First-principles data

When HfNiH3 [Cmcm, orthorhombic] (reaction: emptying_H2) is calculated with the RPA on a reaction (on r²SCAN's orbitals), the average E_des for full H2 desorption at the RPA level is 0.47 eV per molecule.